Simulation summary

## Mo2 O7 W1 [P-1, triclinic], compare: mixture
BEEF-vdW results
formation energy in BEEF-vdW: -1.963 eV per atom
spread of the formation energy over BEEF-vdW's ensemble: 0.277 eV per atom
spread of the energy above the mixture of its competing phases: 7 meV per atom
share of the ensemble in which it lies below the mixture of its competing phases: 0.00 %

## Al1 N4 Nb2 Sc1 [P-3m1, trigonal]
r²SCAN results
magnetic moment: 0.00 μB per atom